Calculated properties

WAlO₄ [#14], (010) facet, 9.0-Å-thick slab by HISS (remark: doubtful) => calculated direct band gap 0.584 eV
K₂CdGeO₄ [#82], (100) facet, 14.7-Å-thick slab by DFT-LDA => calculated direct band gap 1.891 eV
RbK₅P₂ [#156], (112̄0) facet, 14.1-Å-thick slab by HISS => calculated direct band gap 0.525 eV
K₂ThAu₂Te₄ [#12], (010) facet, 9.1-Å-thick slab by HSEsol => calculated direct band gap 1.528 eV